We ran LDA on the Sc₄NS(010) surface (C2/m, No. 12) (8.4 Å film) and found that its work function φ is 3.1 eV.
When the Zr₂PdGa(110) surface (P4/mmm, No. 123) (10.7 Å film) is calculated with v2-sregTM, the work function φ is 3.9 eV.